Simulation summary

HSE predicts that SrS₃ (space group Aea2) has a calculated least direct gap of 2.02 eV and a calculated band gap with spin-orbit coupling of 2.02 eV.
HSE gives Tl6WO12 (space group R-3) a calculated least direct gap of 1.37 eV, a calculated band gap with spin-orbit coupling of 1.35 eV and a calculated least direct gap with spin-orbit coupling of 1.35 eV.
HSE predicts that Er₂Cu₂O₅ (space group Pna2₁) (remark: 4f levels left out) has a calculated least direct gap of 3.65 eV.
HSE predicts that CsBaScBr₆ (space group P3̄1c) has a calculated least direct gap of 4.93 eV and a calculated band gap with spin-orbit coupling of 4.83 eV.
HSE predicts that Ag2GeO4 (space group Fddd) has a calculated least direct gap of 1.56 eV.
HSE gives KMgIrH₆ (space group P312) a calculated least direct gap of 4.68 eV, a calculated band gap with spin-orbit coupling of 4.25 eV and a calculated least direct gap with spin-orbit coupling of 4.25 eV.
HSE predicts that Fe2P2O7 (space group C2/m) has a calculated least direct gap of 3.78 eV.
HSE gives C₁₄H₁₅O₂₂S₄Sc₃ (space group P1̄) a calculated least direct gap of 4.60 eV and a calculated band gap with spin-orbit coupling of 4.58 eV.